First-principles data

Formula & Space group & Functional & Remark & Result \\
\hline
ordered InAs$_{0.8}$Sb$_{0.2}$ & I-4m2 & PET-OMat-S (machine-learned potential) & - & shear modulus (Hill average) 23.07 GPa; Young's modulus (Hill average) 59.20 GPa; elastic constant C11 80.33 GPa; elastic constant C12 20.56 GPa; elastic constant C13 35.60 GPa; elastic constant C33 64.88 GPa \\
Hf$_2$Co$_3$Al & R-3m & PET-OMat-S (machine-learned potential) & - & shear modulus (Hill average) 80.09 GPa; Young's modulus (Hill average) 207.1 GPa; elastic constant C11 299.8 GPa; elastic constant C12 69.93 GPa; elastic constant C13 112.8 GPa; elastic constant C33 314.0 GPa \\
PbLaAuSeTe$_2$ & Cmcm & PET-OMAD-S (machine-learned potential) & - & shear modulus (Hill average) 19.45 GPa; Young's modulus (Hill average) 51.25 GPa; Poisson's ratio (Hill average) 0.317; longitudinal speed of sound in a polycrystal 2.914 km/s; transverse speed of sound in a polycrystal 1.508 km/s; elastic Debye temperature 164.8 K \\
Y$_2$NBr$_3$ & C2/m & PET-OMAD-S (machine-learned potential) & - & shear modulus (Hill average) 10.69 GPa; Young's modulus (Hill average) 26.44 GPa; highest zone-centre vibration of the computed cell 582.4 cm⁻¹; Poisson's ratio (Hill average) 0.237; longitudinal speed of sound in a polycrystal 2.602 km/s; transverse speed of sound in a polycrystal 1.528 km/s \\
Hf$_2$NbV$_5$S$_{12}$ & P1 & MACE-MPA-0 (machine-learned potential) & - & shear modulus (Hill average) 28.21 GPa; Young's modulus (Hill average) 70.89 GPa; highest zone-centre vibration of the computed cell 388.4 cm⁻¹; Poisson's ratio (Hill average) 0.256; longitudinal speed of sound in a polycrystal 4.328 km/s; transverse speed of sound in a polycrystal 2.477 km/s \\
Ag$_5$Co & P4/mmm & PET-OMat-S (machine-learned potential) & - & shear modulus (Hill average) 28.83 GPa; Young's modulus (Hill average) 78.63 GPa; elastic constant C11 150.5 GPa; elastic constant C12 57.24 GPa; elastic constant C13 83.90 GPa; elastic constant C33 114.1 GPa \\
MgGa$_2$S$_4$ & P-42m & PBEsol+D3(BJ)-ATM & - & shear modulus (Hill average) 23.23 GPa; Young's modulus (Hill average) 60.45 GPa; elastic constant C11 76.22 GPa; elastic constant C12 58.05 GPa; elastic constant C13 33.78 GPa \\
PdIn$_3$ & Cmcm & PET-OMat-S (machine-learned potential) & - & shear modulus (Hill average) 14.19 GPa; Young's modulus (Hill average) 38.02 GPa; Poisson's ratio (Hill average) 0.340; longitudinal speed of sound in a polycrystal 2.791 km/s; transverse speed of sound in a polycrystal 1.374 km/s; elastic Debye temperature 157.3 K \\
HfFe4Pd & F-43m & MACE-MPA-0 (machine-learned potential) & - & shear modulus (Hill average) 88.67 GPa; Young's modulus (Hill average) 230.5 GPa; elastic constant C11 295.4 GPa; elastic constant C12 139.9 GPa; elastic constant C44 96.81 GPa; Poisson's ratio (Hill average) 0.300 \\
cubic RbTaO$_3$ & - & PBEsol & - & shear modulus (Hill average) 132.6 GPa; Young's modulus (Hill average) 326.3 GPa; elastic constant C11 435.7 GPa; elastic constant C12 84.92 GPa; elastic constant C44 109.8 GPa \\
MgScAuCu & F-43m & MACE-MPA-0 (machine-learned potential) & - & shear modulus (Hill average) 32.87 GPa; Young's modulus (Hill average) 85.77 GPa; elastic constant C11 100.4 GPa; elastic constant C12 59.69 GPa; elastic constant C44 45.30 GPa; Poisson's ratio (Hill average) 0.305 \\
Li$_2$BaSbP & I4mm & PET-OMat-S (machine-learned potential) & doubtful: the cell is unstable against strain in DFT & shear modulus (Hill average) 33.24 GPa; Young's modulus (Hill average) 75.64 GPa; elastic constant C11 84.58 GPa; elastic constant C12 22.37 GPa; elastic constant C13 -1.01 GPa; elastic constant C33 103.6 GPa \\
Cd$_2$Zn$_2$SeTe$_3$ & P3m1 & Stillinger-Weber (force field) & - & shear modulus (Hill average) 22.56 GPa; Young's modulus (Hill average) 59.04 GPa; elastic constant C11 79.44 GPa; elastic constant C12 37.03 GPa; elastic constant C13 34.58 GPa; elastic constant C33 92.05 GPa \\
HfMoNi$_6$ & P-6m2 & PET-OMat-S (machine-learned potential) & - & shear modulus (Hill average) 83.27 GPa; Young's modulus (Hill average) 219.9 GPa; elastic constant C11 328.2 GPa; elastic constant C12 149.3 GPa; elastic constant C13 134.4 GPa; elastic constant C33 343.4 GPa \\
Mg2Zn2STe2Se & Pm & PET-OMAD-S (machine-learned potential) & - & shear modulus (Hill average) 18.00 GPa; Young's modulus (Hill average) 47.96 GPa; Poisson's ratio (Hill average) 0.332; longitudinal speed of sound in a polycrystal 4.084 km/s; transverse speed of sound in a polycrystal 2.047 km/s; elastic Debye temperature 229.7 K \\
Mg3TiPd4 & P4/mmm & PET-OMat-S (machine-learned potential) & - & shear modulus (Hill average) 28.03 GPa; Young's modulus (Hill average) 76.66 GPa; elastic constant C11 108.2 GPa; elastic constant C12 89.10 GPa; elastic constant C13 90.69 GPa; elastic constant C33 111.1 GPa \\